Calculated properties

Calculations on a Ga atom (bonded to 5 O; 3.93 Å from the defect) at interstitial H (charge -1; as H on metal; nearest metals Ga at 1.7 Å, Ga at 1.9 Å, Ga at 2.8 Å, Ga at 3.2 Å and Ga at 3.3 Å) in amorphous form of Ga2O3 with LAK on r2SCAN geometries (remark: such values missed their lab check; a learned potential made the glass; usually not the lowest form at this charge) yield a gallium-71 quadrupolar coupling C_Q of 7.9 MHz.

With LAK on r2SCAN geometries, we obtain for a Ga atom (bonded to 4 O; 3.53 Å from the defect) at interstitial H (charge +1; as a hydroxyl; nearest metals Ga at 2.3 Å, Ga at 2.4 Å, In at 2.8 Å, Ga at 3.0 Å and Ga at 3.0 Å) in amorphous In-Ga-O with In:Ga = 1:2 (remark: such values missed their lab check; a learned potential made the glass; the sign means little, as η is near 1) a gallium-71 quadrupolar coupling C_Q of 28.3 MHz.

Calculations on a Ga atom (bonded to 4 O; 3.56 Å from the defect) at an O vacancy holding one H (charge -1; as H on metal; the missing O was bonded to 1 In and 2 Ga; nearest metals Ga at 1.8 Å, In at 2.1 Å, Ga at 2.1 Å, Ga at 3.4 Å and Ga at 3.6 Å) in amorphous In-Ga oxide (In:Ga = 1:5) with HSE06 on r2SCAN geometries (remark: such values missed their lab check; a learned potential made the glass; metals trap two of the electrons, and in HSE06 such forms are almost never as stable as charge +1) yield a gallium-71 quadrupolar coupling C_Q of 19.3 MHz.

With r2SCAN, we obtain for a Ga atom (bonded to 4 O at 1.82 to 1.86 Å) (the highest in coupling of 3 such) in amorphous In-Ga-Zn oxide (In:Ga:Zn = 1:1:2) (defect-free, quenched sample 7) (remark: such values missed their lab check; a learned potential made the glass) a gallium-71 quadrupolar coupling C_Q of 20.7 MHz and an EFG tensor asymmetry of 0.72.

Calculations on a Ga atom (with a share of the trapped electrons; neighbours O at 1.87, 1.88 and 1.95 Å; nearest metal Zn at 2.39 Å; 1.68 Å from the defect) at an O vacancy (charge 0; the missing O was bonded to 2 Ga and 1 Zn; nearest metals Ga at 1.7 Å, Zn at 1.9 Å, Ga at 2.9 Å, Ga at 3.0 Å and Ga at 3.6 Å) in amorphous Ga-Zn-O with Ga:Zn = 1:1 with LAK on r2SCAN geometries (remark: such values missed their lab check; a learned potential made the glass; includes a lasting rearrangement of the glass) yield a gallium-71 quadrupolar coupling C_Q of 21.6 MHz and an EFG tensor asymmetry of 0.87.

With LAK on r2SCAN geometries, we obtain for a Ga atom (bonded to 4 O; 3.27 Å from the defect) at an O vacancy (charge +2; the missing O was bonded to 2 Ga and 1 Zn; nearest metals Zn at 2.4 Å, Ga at 2.5 Å, Ga at 2.8 Å, Ga at 2.9 Å and Zn at 3.3 Å) in amorphous Ga-Zn-O with Ga:Zn = 2:1 (remark: such values missed their lab check; a learned potential made the glass) a gallium-71 quadrupolar coupling C_Q of -13.7 MHz.

With HSE06 on r2SCAN geometries, we obtain for a Ga atom (bonded to 4 O at 1.81 to 1.88 Å) in amorphous oxide with a metal composition of In:Ga:Zn = 1:2:1 (defect-free quenched configuration #7) (remark: such values missed their lab check; a learned potential made the glass) a gallium-71 quadrupolar coupling C_Q of 8.9 MHz.

With HSE06 on r2SCAN geometries, we obtain for a Ga atom (bonded to 4 O; to 5 O without the defect; 2.92 Å from the defect) at interstitial H (charge +1; as a hydroxyl; nearest metals In at 2.5 Å, In at 2.6 Å, In at 2.8 Å, Ga at 2.9 Å and In at 3.0 Å) in amorphous In-Ga oxide (In:Ga = 2:1) (remark: such values missed their lab check; a learned potential made the glass; includes a lasting rearrangement of the glass) a gallium-71 quadrupolar coupling C_Q of -18.3 MHz.

Calculations on a Ga atom (bonded to 5 O; 3.88 Å from the defect) at an O vacancy (charge +2; the missing O was bonded to 3 Ga; nearest metals Ga at 1.8 Å, Ga at 2.0 Å, Ga at 2.4 Å, Ga at 3.2 Å and Ga at 3.2 Å) in amorphous Ga-Zn-O with Ga:Zn = 5:1 with HSE06 on r2SCAN geometries (remark: such values missed their lab check; a learned potential made the glass) yield a gallium-71 quadrupolar coupling C_Q of -11.1 MHz.

With r2SCAN, we obtain for a Ga atom (bonded to 5 O; 3.82 Å from the defect) at an O vacancy with one H 3.7 Å away (charge -1; as H on metal; the missing O was bonded to 1 In and 2 Ga; the metals nearest to the vacant site are In at 1.5 Å, In at 2.0 Å, In at 2.4 Å, In at 3.3 Å and Ga at 3.3 Å) in amorphous In-Ga-O with In:Ga = 1:1 (remark: such values missed their lab check; a learned potential made the glass; it may ionize in a larger cell; metals trap two of the electrons, and in HSE06 such forms are almost never as stable as charge +1) a gallium-71 quadrupolar coupling C_Q of -9.8 MHz and an EFG tensor asymmetry of 0.81.

With HSE06 on r2SCAN geometries, we obtain for a Ga atom (neighbours O at 1.80, 1.82, 1.86 and 1.89 Å; nearest metal Zn at 2.90 Å; 3.65 Å from the defect) at interstitial H (charge +1; as a hydroxyl; nearest metals Ga at 2.6 Å, In at 2.7 Å, In at 2.7 Å, Ga at 3.0 Å and Zn at 3.4 Å) in amorphous form of InGaZnO4 (remark: such values missed their lab check; a learned potential made the glass; includes a lasting rearrangement of the glass) a gallium-71 quadrupolar coupling C_Q of 14.3 MHz and an EFG tensor asymmetry of 0.82.

Calculations on a Ga atom (bonded to 4 O; 3.89 Å from the defect) at an O vacancy (charge +2; the missing O was bonded to 3 In; nearest metals In at 2.4 Å, In at 2.6 Å, In at 2.8 Å, In at 2.8 Å and Ga at 2.9 Å) in amorphous In-Ga-O with In:Ga = 3:1 with r2SCAN (remark: such values missed their lab check; a learned potential made the glass) yield a gallium-71 quadrupolar coupling C_Q of 14.1 MHz and an EFG tensor asymmetry of 0.63.

Calculations on a Ga atom (bonded to 5 O at 1.87 to 2.11 Å) in amorphous oxide with a metal composition of In:Ga:Zn = 2:3:1 (defect-free quenched configuration #8) with HSE06 on r2SCAN geometries (remark: such values missed their lab check; a learned potential made the glass) yield a gallium-71 quadrupolar coupling C_Q of -18.4 MHz.

Calculations on a Ga atom (bonded to 4 O; 3.39 Å from the defect) at an O vacancy holding one H (charge -1; as H on metal; the missing O was bonded to 2 In and 1 Ga; nearest metals In at 1.9 Å, In at 2.1 Å, Ga at 2.4 Å, Ga at 3.3 Å and Ga at 3.4 Å) in amorphous In-Ga-Zn oxide (In:Ga:Zn = 3:2:1) with LAK on r2SCAN geometries (remark: such values missed their lab check; a learned potential made the glass; it may ionize in a larger cell; metals trap two of the electrons, and in HSE06 such forms are almost never as stable as charge +1) yield a gallium-71 quadrupolar coupling C_Q of 23.7 MHz.

Calculations on a Ga atom (bonded to 4 O and 1 H; to 4 O without the defect; 1.79 Å from the defect) at interstitial H (charge -1; as H on metal; nearest metals Zn at 1.6 Å, Ga at 1.8 Å, In at 3.1 Å, In at 3.3 Å and In at 3.3 Å) in amorphous oxide with a metal composition of In:Ga:Zn = 3:1:1 with LAK on r2SCAN geometries (remark: such values missed their lab check; a learned potential made the glass; usually not the lowest form at this charge) yield a gallium-71 quadrupolar coupling C_Q of 15.8 MHz.

Calculations on a Ga atom (bonded to 4 O; 3.25 Å from the defect) at an O vacancy holding one H (charge -1; as H on metal; the missing O was bonded to 1 In and 2 Ga; nearest metals In at 1.7 Å, Ga at 1.9 Å, Ga at 1.9 Å, Ga at 3.2 Å and Ga at 3.6 Å) in amorphous oxide with a metal composition of In:Ga:Zn = 1:4:1 with LAK on r2SCAN geometries (remark: such values missed their lab check; a learned potential made the glass; metals trap two of the electrons, and in HSE06 such forms are almost never as stable as charge +1) yield a gallium-71 quadrupolar coupling C_Q of 11.8 MHz.

With HSE06 on r2SCAN geometries, we obtain for a Ga atom (bonded to 5 O; 3.75 Å from the defect) at an O vacancy (charge 0; the missing O was bonded to 4 Zn; nearest metals Zn at 1.4 Å, Zn at 1.4 Å, Zn at 1.7 Å, Zn at 3.1 Å and Zn at 3.4 Å) in amorphous Ga-Zn-O with Ga:Zn = 1:2 (remark: such values missed their lab check; a learned potential made the glass) a gallium-71 quadrupolar coupling C_Q of 22.2 MHz.

Calculations on a Ga atom (bonded to 4 O; 3.68 Å from the defect) at an O vacancy (charge +2; the missing O was bonded to 1 In, 1 Ga and 2 Zn; nearest metals Zn at 2.2 Å, Ga at 2.3 Å, Zn at 2.4 Å, In at 2.6 Å and Zn at 3.4 Å) in amorphous oxide with a metal composition of In:Ga:Zn = 2:1:3 with HSE06 on r2SCAN geometries (remark: such values missed their lab check; a learned potential made the glass) yield a gallium-71 quadrupolar coupling C_Q of 20.2 MHz.